Computed values

BiHfMg (100) surface (No. 129), 6.5 Å slab by HSE06 hybrid DFT -> computed E_gap 0.0 eV
NbV2W9 (Immm) by r2SCAN meta-GGA -> E_form -0.1 eV per atom
Mo5RuPtAl (Pmm2), Ag substituting for Pt, 1 in 4 by WC (remark: doubtful: it includes the strain energy of another functional's geometry) -> substitution energy E_sub 2.1 eV
SnAuNiSb (112̄0) surface (No. 156), 10.3 Å slab by DFT-LDA -> electronic density of states near the Fermi level (within about 0.2 eV) 0.535 states/eV per atom
Sr₂OI₂ (No. 72), point defect Br(I), 1 out of 12 by HSE06 hybrid DFT -> lattice parameter along the a axis 7.676 Å, unit-cell parameter b 12.92 Å, length of lattice vector c 6.467 Å, ⟨d⟩ from the doped site to its 10 NNs 3.637 Å, change in cell volume per atom -0.872 %
Sn₃AgRh₄La₂ (No. 21), point defect Pb(Sn) (8-fold site), 1 out of 9 by rev-vdW-DF2 -> electronic density of states near the Fermi level (within about 0.4 eV) 0.582 states/eV per atom
VZr₄CN₄ (No. 107) by SevenNet-l3i5 (machine-learned potential) -> E_form -1.3 eV per atom
A15 SnTa₃, point defect Cd(Sn), 25% Cd-doped by WC -> electronic density of states near the Fermi level (within about 0.4 eV) 1.127 states/eV per atom
NbNi4Al (F-43m) by HSE06 hybrid DFT -> cell volume per atom 12 Å^3/atom
anti-K2NiF4-type K₄OBr₂ (100) surface, 10.2 Å slab by DFT (PBEsol) -> electron affinity 1.6 eV
SnCdPb₂Se₄ (No. 166), point defect Pb(Sn)⁰, supercell of 32 atoms by SCAN0 -> computed largest gap near E_F 1.355 eV, computed HOMO-LUMO gap 1.355 eV
NiSi (Pmmn), (100) surface, 8.8 Å film by DFT (PBEsol) -> surface energy 1.8 J m⁻²